rev-vdW-DF2 predicts that Au_Se in free-standing monolayer 2H-WSe2 (remark: a lower bound, as the guest's own compounds aren't counted; not checked against measurements) has a formation energy when neutral (W-rich, with Au from fcc Au) of 2.47 eV and a formation energy when neutral (Se-rich, with Au from fcc Au) of 3.21 eV.

r2SCAN+rVV10 gives Pd on Mo's site in free-standing monolayer 2H-MoS2 (remark: not checked against measurements) a formation energy when neutral (from fcc Pd and bcc Mo) of 5.18 eV.

HSE06 gives an adatom of Ti on free-standing monolayer 1T-SnSe2 (remark: depends on the cell's size; the same atoms are lower as another defect; not checked against measurements) a formation energy when neutral (from hcp Ti) of -0.71 eV.

rev-vdW-DF2 predicts that Ni_W in free-standing monolayer 2H-WS2 (remark: a lower bound, as the guest's own compounds aren't counted; not checked against measurements) has a formation energy when neutral (W-rich, with Ni from fcc Ni) of 4.35 eV and a formation energy when neutral (S-rich, with Ni from fcc Ni) of 1.86 eV.

HSE06 predicts that Ge_Mo in free-standing monolayer 2H-MoSe2 (remark: not checked against measurements) has a formation energy when neutral (from diamond-structure Ge and bcc Mo) of 4.80 eV.

HSE06 predicts that Se vacancy in freestanding monolayer InSe (remark: not checked against measurements) has a formation energy when neutral (from solid Se) of 2.51 eV, a formation energy when neutral (In-rich) of 1.22 eV and a formation energy when neutral (Se-rich) of 2.51 eV.

rev-vdW-DF2 predicts that an adatom of Hf on free-standing monolayer h-BN (remark: not checked against measurements) has a formation energy when neutral (from hcp Hf) of 5.68 eV.

HSE06 gives Rh_Mo in free-standing monolayer 2H-MoTe2 (remark: a hybrid suits the metal reservoir poorly; not checked against measurements) a formation energy when neutral (from fcc Rh and bcc Mo) of 0.86 eV.

rev-vdW-DF2 predicts that nitrogen-doped phosphorene, nitrogen on the phosphorus site, free-standing monolayer (remark: not checked against measurements) has a formation energy when neutral (from N2 gas and black P) of 0.60 eV and a formation energy when neutral (with P from the monolayer itself and the rest from the elements) of 0.70 eV.

r2SCAN+rVV10 predicts that Sn-substitutional Si in freestanding ML 1T-SnS2 (remark: not checked against measurements) has a formation energy when neutral (from diamond-structure Si and α-Sn) of 0.04 eV.

r2SCAN+rVV10 gives S-substitutional H in freestanding ML 1T-ZrS2 (remark: depends on the cell's size; a lower bound, as the guest's own compounds aren't counted; not checked against measurements) a formation energy when neutral (Zr-rich, with H from H2 gas) of -0.10 eV and a formation energy when neutral (S-rich, with H from H2 gas) of 2.50 eV.

r2SCAN+rVV10 gives S-substitutional Te in freestanding ML 1T-HfS2 (remark: a lower bound, as the guest's own compounds aren't counted; not checked against measurements) a formation energy when neutral (Hf-rich, with Te from solid Te) of -1.27 eV and a formation energy when neutral (S-rich, with Te from solid Te) of 1.33 eV.

r2SCAN+rVV10 gives the Ni adatom defect in free-standing monolayer GaS (remark: not checked against measurements) a formation energy when neutral (from fcc Ni) of 1.92 eV.